Simulation summary

[r²SCAN] SrCoGe2 [R-3m, No. 166], neutral missing germanium atom (VGe), cell size N_atoms = 32: mean density of states in a window of roughly ±0.4 eV centred on EF = 0.529 states/eV per atom, spin polarisation of the electronic states near the Fermi level = -39.78 %, max. atomic spin moment ms = 1.183 μ_B
[r²SCAN] Ba3Mg6CuAg2In3 [Fmm2, No. 42]: mean density of states in a window of roughly ±0.4 eV centred on EF = 0.596 states/eV per atom
[r2SCAN+SOC] LaCu2GeSi [I4mm, No. 107], neutral copper antisite on the silicon site (CuSi), cell size N_atoms = 25: mean density of states in a window of roughly ±0.4 eV centred on EF = 0.337 states/eV per atom
[HSE06] HfTi3C2 [P-3m1, No. 164], neutral missing hafnium atom (VHf), cell size N_atoms = 36: mean density of states in a window of roughly ±0.4 eV centred on EF = 0.473 states/eV per atom
[r²SCAN] Sc5SiSe4 [I4/m, No. 87]: mean density of states in a window of roughly ±0.4 eV centred on EF = 0.474 states/eV per atom
[r²SCAN] Hf5Se4 [I4/m], neutral Hf vacancy (12-fold site), 27-atom cell: mean density of states in a window of roughly ±0.4 eV centred on EF = 0.491 states/eV per atom
[r2SCAN+SOC] AuAgIn4 [P4/mmm], Cd substituting for Ag, 1 in 4 (remark: doubtful): mean density of states in a window of roughly ±0.4 eV centred on EF = 0.319 states/eV per atom
[r²SCAN] Nb6Ni7 [R-3m]: mean density of states in a window of roughly ±0.4 eV centred on EF = 1.070 states/eV per atom
[r²SCAN] HfCo4Al3 [P4/mmm, No. 123]: mean density of states in a window of roughly ±0.4 eV centred on EF = 0.401 states/eV per atom, spin polarisation of the electronic states near the Fermi level = 45.90 %, max. atomic spin moment ms = 0.553 μ_B
[optB88-vdW] Laves phase RbBi2, neutral missing rubidium atom (VRb), cell size N_atoms = 24 (remark: doubtful: the k-mesh, or the interpolation on it, may be too coarse): mean density of states in a window of roughly ±0.4 eV centred on EF = 0.306 states/eV per atom
[OFR2] FeB (iron monoboride) [Cmcm, No. 63], silver-for-iron substitution (AgFe), on 1 of 12 sublattice sites: mean density of states in a window of roughly ±0.4 eV centred on EF = 0.657 states/eV per atom, spin polarisation of the electronic states near the Fermi level = -42.82 %, net μ_spin per cell = 11.65 μ_B, max. atomic spin moment ms = 1.180 μ_B
[OFR2] HfPdTe4 [P-3m1, No. 164], iodine-for-tellurium substitution (ITe) (next to 3 Pd), on 1 of 16 sublattice sites: mean density of states in a window of roughly ±0.4 eV centred on EF = 0.466 states/eV per atom
[HSE06] LaYRh2Ge4 [C2/m, No. 12]: mean density of states in a window of roughly ±0.4 eV centred on EF = 0.296 states/eV per atom
[AM05+SOC] Fe2Al3Si [Fd-3m], Au substituting for Fe, 1 in 8: mean density of states in a window of roughly ±0.4 eV centred on EF = 0.562 states/eV per atom, net μ_spin per cell = 1.551 μ_B, max. atomic spin moment ms = 0.335 μ_B, maximum on-site orbital magnetic moment (absolute value) = 0.010 μ_B
[r2SCAN+D3(BJ)+SOC] CuIn [P63/mmc, No. 194], tin-for-indium substitution (SnIn), on 1 of 12 sublattice sites (remark: doubtful): mean density of states in a window of roughly ±0.4 eV centred on EF = 0.377 states/eV per atom
[PBEsol] AgCd2AlO4 [I-42m, No. 121]: mean density of states in a window of roughly ±0.4 eV centred on EF = 0.232 states/eV per atom